First-principles data

GW (G0W0@r²SCAN) gives BaSbF₇ (P-1, No. 2) a theoretical least direct gap of 8.02 eV, a quasiparticle weight at valence top of 0.80, a quasiparticle weight at conduction bottom of 0.87, a theoretical band gap with spin-orbit coupling of 8.02 eV and a theoretical least direct gap with spin-orbit coupling of 8.02 eV.

DFT (r2SCAN) gives CaMg₂Ag₄Al intermetallic (R-3m, No. 166) a volume of 20 Å³ per atom.

DFT (r2SCAN) gives BaCaSn₃ intermetallic (Cmce, No. 64) a resistivity times mean free path along worst axis of 738 ×10⁻¹⁶ Ω m².

r²SCAN+rVV10 gives Tl₄SeS₂ (Cmcm, No. 63) a reflectance (450 nm) of 31 %, a reflectance (550 nm) of 32 %, a reflectance (633 nm) of 34 % and a reflectance (650 nm) of 34 %.